Within MACE-MPA-0 (machine-learned potential), Cu1 Ni1 Sr2 (R3m) is found to have an elastic modulus C44 of 7.77 GPa, an isotropic Poisson ratio (VRH) of 0.286, a polycrystalline longitudinal sound velocity of 3.277 km s⁻¹, a transverse sound velocity vt of the polycrystalline aggregate of 1.792 km s⁻¹ and an elastic-constant Debye temperature TD of 190.2 K.

Within PET-OMAD-S (machine-learned potential), In5AsSb4 (I-4m2) is found to have an elastic modulus C44 of 27.26 GPa, an isotropic Poisson ratio (VRH) of 0.300, an estimated Vickers hardness (empirical correlation) of 3.007 GPa, a polycrystalline longitudinal sound velocity of 3.508 km s⁻¹, a transverse sound velocity vt of the polycrystalline aggregate of 1.874 km s⁻¹ and an elastic-constant Debye temperature TD of 193.8 K.

Within DFT-PBEsol, La1 O6 Ru1 Sr2 (R-3) (remark: not the ground state) is found to have an elastic modulus C44 of 37.48 GPa, a maximum zone-centre phonon frequency ω_max of the modelled cell of 713.3 1/cm, a largest on-site spin moment of 1.685 Bohr magnetons, an isotropic Poisson ratio (VRH) of 0.353, a polycrystalline longitudinal sound velocity of 5.573 km s⁻¹ and a transverse sound velocity vt of the polycrystalline aggregate of 2.657 km s⁻¹.

Fe1 Ir7 (Fm-3m) was studied in DFT-PBEsol (remark: not the ground state), where its elastic modulus C44 equals 266.0 GPa, its largest on-site spin moment equals 2.693 Bohr magnetons, its isotropic Poisson ratio (VRH) equals 0.235, its polycrystalline longitudinal sound velocity equals 5.487 km s⁻¹, its transverse sound velocity vt of the polycrystalline aggregate equals 3.230 km s⁻¹ and its elastic-constant Debye temperature TD equals 444.5 K.

TiRuPdGa (I-4m2) was studied in PET-OMat-S (machine-learned potential), where its elastic modulus C44 equals 88.04 GPa, its isotropic Poisson ratio (VRH) equals 0.330, its polycrystalline longitudinal sound velocity equals 5.466 km s⁻¹, its transverse sound velocity vt of the polycrystalline aggregate equals 2.752 km s⁻¹ and its elastic-constant Debye temperature TD equals 375.5 K.

Within DFT-PBEsol, ordered Sn0.8Ge0.2Se (I4) is found to have an elastic modulus C44 of 8.26 GPa and an isotropic Poisson ratio (VRH) of 0.294.

Ge2 La1 Ni2 Ta1 (P-3m1) was studied in MACE-MPA-0 (machine-learned potential), where its elastic modulus C44 equals 59.65 GPa, its isotropic Poisson ratio (VRH) equals 0.281, its polycrystalline longitudinal sound velocity equals 4.647 km s⁻¹, its transverse sound velocity vt of the polycrystalline aggregate equals 2.563 km s⁻¹ and its elastic-constant Debye temperature TD equals 324.8 K.

ordered Ge0.5Sn0.5Pb2C2 (I-4) was studied in DFT-PBEsol, where its elastic modulus C44 equals 66.67 GPa, its maximum zone-centre phonon frequency ω_max of the modelled cell equals 546.8 1/cm, its isotropic Poisson ratio (VRH) equals 0.249, its polycrystalline longitudinal sound velocity equals 4.130 km s⁻¹, its transverse sound velocity vt of the polycrystalline aggregate equals 2.386 km s⁻¹ and its elastic-constant Debye temperature TD equals 291.0 K.

Within SevenNet-l3i5 (machine-learned potential), K1 Lu1 Te2 (R-3m) is found to have an elastic modulus C44 of 13.99 GPa, an isotropic Poisson ratio (VRH) of 0.275, a polycrystalline longitudinal sound velocity of 2.931 km s⁻¹, a transverse sound velocity vt of the polycrystalline aggregate of 1.633 km s⁻¹ and an elastic-constant Debye temperature TD of 165.2 K.

Ag1 Mg1 Pd1 Zr1 (F-43m) was studied in DFT-PBEsol, where its elastic modulus C44 equals 45.95 GPa, its unscreened plasma energy averaged over polarisation directions equals 4.507 eV, its direction-averaged ρλ equals 11.05 10⁻¹⁶ Ω m², its isotropic Poisson ratio (VRH) equals 0.368, its polycrystalline longitudinal sound velocity equals 4.610 km s⁻¹ and its transverse sound velocity vt of the polycrystalline aggregate equals 2.105 km s⁻¹.

Within SevenNet-0+D3(BJ) (machine-learned potential), Al1 Li1 O6 Sn2 (R3) is found to have an elastic modulus C44 of 75.73 GPa, an isotropic Poisson ratio (VRH) of 0.262, a polycrystalline longitudinal sound velocity of 6.523 km s⁻¹, a transverse sound velocity vt of the polycrystalline aggregate of 3.704 km s⁻¹ and an elastic-constant Debye temperature TD of 556.1 K.

Hf3Si5C8 (P3m1) was studied in PET-MAD-S 1.6 (machine-learned potential), where its elastic modulus C44 equals 32.33 GPa, its isotropic Poisson ratio (VRH) equals 0.319, its polycrystalline longitudinal sound velocity equals 6.504 km s⁻¹, its transverse sound velocity vt of the polycrystalline aggregate equals 3.352 km s⁻¹ and its elastic-constant Debye temperature TD equals 482.9 K.